Computed values

crystal; space group; theory; remark; result
I-42d AgAlSe2(101) on Fm-3m LiI(100); -; r²SCAN+rVV10; -; "ideal work of separation (W_sep) 0.246 J/m2; minimum distance across the interface d_min 2.73 Å; interface dipole 0.577 eV"
bcc Mo(111)/cubic ZnS(111)A interface, fit 2; -; r²SCAN+rVV10 with HSE06 band edges; this method failed a lab check: a barrier's change between two metals on one substrate; "n-type Schottky barrier 0.916 eV; p-type Schottky barrier 2.49 eV"
cubic CdS(110)/cubic Mg3NF3(100) heterostructure, fit 2; -; r²SCAN+rVV10 with HSE06 band edges; -; "valence-band offset (CdS minus Mg3NF3) 0.557 eV; conduction-band offset (CdS minus Mg3NF3) -2.82 eV"
Hf1 O1 S1; P213, #198; r²SCAN+rVV10; -; ΔE_f -2.85 eV/atom
cubic ZnS(110) with a cubic BaF2(111) overlayer; -; r²SCAN+rVV10; -; "ideal work of separation (W_sep) 0.509 J/m2; minimum distance across the interface d_min 2.02 Å; interface dipole -1.41 eV"
Fm-3m TaC(100) on Cmcm TiSi2(021), fit 3; -; r²SCAN+rVV10; -; "ideal work of separation (W_sep) 1.67 J/m2; minimum distance across the interface d_min 1.93 Å; Φ(TaC) − Φ(TiSi2) -1.28 eV"
C3 Re1 W2; P-6m2, #187; r2SCAN; -; first-step nickel uptake by weight of starting material 3.3 %
Co1 Re1 V2; P4/mmm, #123; r2SCAN; -; ΔE_f -0.28 eV/atom
P63/mmc Zr3Al3C5(0001) on Pm-3m BaSnO3(100), fit 2; -; r²SCAN+rVV10; this method failed a lab check: work of separation; ideal work of separation (W_sep) 3.31 J/m2
cubic GaAs(100) with a cubic C(100) overlayer; -; r²SCAN+rVV10; -; "ideal work of separation (W_sep) 2.93 J/m2; minimum distance across the interface d_min 2.01 Å"
Pt(001) on Sr-ended SrHfO3(010) (orthorhombic perovskite structure); -; r²SCAN+rVV10; -; interfacial spacing d 2.38 Å
rutile CoF2(110)/tetragonal MnF2(110) heterostructure; -; r²SCAN+rVV10 with HSE06 band edges; -; "valence-band offset (CoF2 minus MnF2) 0.0467 eV; conduction-band offset (CoF2 minus MnF2) 0.197 eV"
PtGe on Ge(110); -; r2SCAN; -; areal energy density of the interface 0.667 J/m2
In0.1875Ga0.8125As0.3125Sb0.6875–AlSb heterointerface on InAs(001); -; HSE06 + spin-orbit coupling; -; "conduction-band offset (AlSb minus In0.1875Ga0.8125As0.3125Sb0.6875) 0.746 eV; valence-band offset (In0.1875Ga0.8125As0.3125Sb0.6875 minus AlSb) 0.333 eV; calculated energy gap of In0.1875Ga0.8125As0.3125Sb0.6875 0.340 eV; calculated energy gap of AlSb 1.42 eV"
orthorhombic Sb2Se3(100)/hexagonal LiO(10-10) heterostructure; -; r²SCAN+rVV10 with HSE06 band edges; -; "valence-band offset (Sb2Se3 minus LiO) -0.0911 eV; conduction-band offset (Sb2Se3 minus LiO) -3.11 eV"
zinc-blende ZnTe(111)A with a fcc Au(111) overlayer, fit 4; -; r²SCAN+rVV10; -; "minimum distance across the interface d_min 2.62 Å; interface dipole 0.189 eV"
rhombohedral CuGaO2(01-12) with a fcc Al(100) overlayer; -; r²SCAN+rVV10; this method failed a lab check: work of separation; ideal work of separation (W_sep) 1.30 J/m2
hexagonal CrSb(10-10) with a bcc Mo(100) overlayer; -; r²SCAN+rVV10; -; "ideal work of separation (W_sep) 3.20 J/m2; minimum distance across the interface d_min 2.63 Å; Φ(Mo) − Φ(CrSb) -1.07 eV"
O1 Th8; Fm-3m, #225; r2SCAN; -; net magnetic moment μ 0.00 μB per atom
Hg1 O4 Sn1 Zn1; P4122, #91; HSE06; -; "calculated direct gap E_g^dir 1.81 eV; calculated E_gap with SO coupling 1.76 eV"
orthorhombic Y3TaO7(010) with a cubic ZnS(100) overlayer, fit 2; -; r²SCAN+rVV10; -; "ideal work of separation (W_sep) 1.14 J/m2; minimum distance across the interface d_min 2.06 Å; interface dipole 1.79 eV"
Pnma SrHfO3(001) on F-43m GaAs(110); -; r²SCAN+rVV10 with HSE06 band edges; -; "valence-band offset (SrHfO3 minus GaAs) -3.65 eV; conduction-band offset (SrHfO3 minus GaAs) 0.786 eV"
InP(001)/Zr interface; -; r2SCAN; -; areal energy density of the interface -2.11 J/m2
cubic GaAs(111)B with an orthorhombic PbBr2(001) overlayer; -; r²SCAN+rVV10; -; "ideal work of separation (W_sep) 0.258 J/m2; minimum distance across the interface d_min 2.39 Å; interface dipole -0.0405 eV"
body-centered tetragonal In(110)/cubic BAs(100) interface, fit 4; -; r²SCAN+rVV10 with HSE06 band edges; this method failed a lab check: a barrier's change between two metals on one substrate; "n-type Schottky barrier 1.53 eV; p-type Schottky barrier 0.223 eV"
R-3m CdCl2(0001) on P63/m Si3N4(0001); -; r²SCAN+rVV10 with HSE06 band edges; -; "valence-band offset (CdCl2 minus Si3N4) -2.60 eV; conduction-band offset (CdCl2 minus Si3N4) -3.53 eV"
chalcopyrite AgAlTe2(110) with a rock-salt NaI(100) overlayer; -; r²SCAN+rVV10; -; "ideal work of separation (W_sep) 0.235 J/m2; minimum distance across the interface d_min 2.75 Å; interface dipole -0.953 eV"
Si(001)/Rh2Si interface; -; r²SCAN with HSE06 band edges; -; "n-type Schottky barrier 0.620 eV; p-type Schottky barrier 0.499 eV"
monolayer PtTe2 on In(001); -; r²SCAN+rVV10 with HSE06 band edges; this method failed a lab check: a barrier's change between two contacts, against spectra; "n-type Schottky barrier 0.661 eV; p-type Schottky barrier -0.00966 eV"
trigonal SnS2(0001)/hexagonal InN(0001)A heterostructure; -; r²SCAN+rVV10 with HSE06 band edges; -; "valence-band offset (SnS2 minus InN) -0.383 eV; conduction-band offset (SnS2 minus InN) 1.22 eV"
cubic AgCl(110)/cubic Y2O3(110) heterostructure; -; r²SCAN+rVV10 with HSE06 band edges; -; "valence-band offset (AgCl minus Y2O3) 1.52 eV; conduction-band offset (AgCl minus Y2O3) -1.80 eV"
rhombohedral RbLaO2(0001)/rhombohedral RbNdO2(0001) heterostructure, fit 2; -; r²SCAN+rVV10 with HSE06 band edges; 4f levels left out; "valence-band offset (RbLaO2 minus RbNdO2) 0.165 eV; conduction-band offset (RbLaO2 minus RbNdO2) 0.122 eV"